Simulation summary

Calculations on InAl3P2Sb2 (P3m1) with r²SCAN+D3(BJ)-ATM yield an effective mass of electrons of 0.23 m_e.
With MACE-MPA-0 (machine-learned potential), we obtain for Ca2Al2Se5 (Ima2) an incompressibility of 49 GPa.